Computed values

Calculations on SrAu6 in I4/mmm with DFT-r2SCAN yield a shear modulus of 22 GPa and a tensile modulus of 62 GPa.